Computed values

barium nickel trioxide [P6_3mc, hexagonal], +2% equibiaxial strain in (0001), other strain components zero by PET-OMat-S (machine-learned potential) -> energy relative to the unstrained cell 6.486 meV/atom, mean in-plane stress, positive in tension 3.537 GPa
AuNi3 [Pm-3m] by HISS -> bulk modulus 158 GPa
F$_{6}$NO$_{2}$Pt [No. 65], at 2 GPa by r²SCAN+D3(BJ) (remark: without LO-TO splitting) -> highest zone-center phonon frequency 2451 cm⁻¹
AgAl$_{2}$AsTe$_{2}$ [No. 119] by PBEsol -> shear modulus (Hill average) 20.93 GPa, Young's modulus (Hill average) 55.90 GPa, elastic constant C11 91.55 GPa, elastic constant C12 30.08 GPa, elastic constant C13 46.73 GPa
AsMo$_{3}$P$_{2}$ [No. 187] by PBEsol -> lowest optical phonon at the zone centre (negative if imaginary) 145.7 cm⁻¹, resistivity from phonons at 300 K (in the basal plane) 13.58 μΩ cm, resistivity from phonons at 300 K (along c) 10.40 μΩ cm, electron-phonon coupling constant λ 0.285, electrons' mean free path at 300 K 9.323 nm
KS$_{3}$Tl [No. 36], +3.38% shear strain between [001] and [010] by PBEsol (remark: without LO-TO splitting) -> highest zone-center phonon frequency 442 cm⁻¹
AlAuMg$_{2}$Te$_{4}$ [No. 121] by r2SCAN -> hole mass (harmonic mean over directions) 0.442 m_e
CaIn2O4 [Cmcm], +1% biaxial strain in the (100) plane by BLYP -> energy relative to the unstrained cell 2.297 meV/atom, mean in-plane stress, positive in tension 2.638 GPa
CrTa$_{3}$ [No. 223] by LDA -> net magnetic moment 0.2 μB per atom
MoP$_{2}$ [No. 36], -1.5% uniaxial strain along [100], other dimensions held by r2SCAN -> density of states within about 0.2 eV of the Fermi level 0.150 states/eV per atom, energy relative to the unstrained cell 3.365 meV/atom, uniaxial stress, positive in tension -5.006 GPa
AlRh$_{2}$W [No. 123] by PBEsol -> resistivity times mean free path, ρλ (along c) 14.71 10⁻¹⁶ Ω m², Poisson's ratio (Hill average) 0.261, longitudinal speed of sound in a polycrystal 6.055 km/s, transverse speed of sound in a polycrystal 3.442 km/s, elastic Debye temperature 475.4 K
ZnTiF6 [Fm-3m] by PBEsol -> lowest optical phonon at the zone centre (negative if imaginary) -30.43 cm⁻¹, mean electronic relative permittivity 2.511, long-wavelength refractive index (mean over directions) 1.585, birefringence (extraordinary less ordinary index) 0.000
NiPt3Cu8 [P-3m1] by BEEF-vdW -> computed band gap 0.0 eV
rock-salt OZn [No. 225], -1.5% uniaxial strain along [111] by PBEsol+D4 -> energy relative to the unstrained cell 1.503 meV/atom, uniaxial stress, positive in tension -3.317 GPa
TaNb2W3 [Amm2] by LDA -> computed band gap 0.0 eV
Cd$_{3}$S$_{4}$Sr [No. 123], on the lattice of SrCa3S4 by HSE06 -> computed smallest direct gap 1.349 eV
B$_{5}$N$_{4}$Sb [No. 82] by GFN1-xTB (tight binding) (remark: without LO-TO splitting) -> highest zone-center phonon frequency 1045 cm⁻¹
K$_{4}$Li$_{3}$NaS$_{2}$Se$_{2}$ [No. 42] by PBEsol -> transverse speed of sound in a polycrystal 2.507 km/s, elastic Debye temperature 289.2 K
YScAu2Ga2 [P-3m1] by PBEsol -> density of states within about 0.2 eV of the Fermi level 0.440 states/eV per atom, shear modulus (Hill average) 57.01 GPa, Young's modulus (Hill average) 145.1 GPa, elastic constant C11 230.9 GPa, elastic constant C12 97.37 GPa, elastic constant C13 52.83 GPa
B$_{2}$CO [No. 122], at 2.5 GPa by DD-RSH-CAM -> computed smallest direct gap 5.809 eV
Al$_{3}$As$_{4}$In$_{3}$Sb$_{2}$ [No. 156] by PET-OMAD-S+D3(BJ) (machine-learned potential) (remark: without LO-TO splitting) -> highest zone-center phonon frequency 365 cm⁻¹
BaSSrTe [No. 160] by PBEsol -> elastic Debye temperature 227.9 K
BGaIn$_{2}$P$_{2}$Sb$_{2}$ [No. 25] by PBEsol+D3 -> density of states within about 0.4 eV of the Fermi level 0.140 states/eV per atom
MoNi$_{2}$Ru [No. 119] by BEEF-vdW -> formation energy 0.0 eV per atom
MnTa$_{3}$ [No. 65], on the lattice of W3Mn by r2SCAN -> mean distance to the nearest neighbour 2.565 Å, mean distance from the Ta site to its first shell of neighbours 2.861 Å
B$_{4}$Cr [No. 71], +0.8% biaxial strain in the (001) plane by PBEsol -> lowest optical phonon at the zone centre (negative if imaginary) 381.9 cm⁻¹
RuTa$_{2}$ [No. 123] by WC -> density of states within about 0.2 eV of the Fermi level 0.828 states/eV per atom
RbAuICl [R3m] by r2SCAN -> computed band gap 3.5 eV
BaAg2SnS4 [I222] by OFR2 -> formation energy -0.9 eV per atom
Br$_{5}$GaLi$_{4}$ [No. 87] by PBEsol -> bulk modulus 27 GPa
L12 Rh$_{3}$Ti, -3% uniaxial strain along [001] by PET-OMAD-S (machine-learned potential) -> lowest optical phonon at the zone centre (negative if imaginary) 166.1 cm⁻¹
BaCuScSe$_{3}$ [No. 11] by PBEsol -> shear modulus (Hill average) 30.32 GPa, Young's modulus (Hill average) 76.21 GPa, Poisson's ratio (Hill average) 0.257, longitudinal speed of sound in a polycrystal 4.084 km/s, transverse speed of sound in a polycrystal 2.337 km/s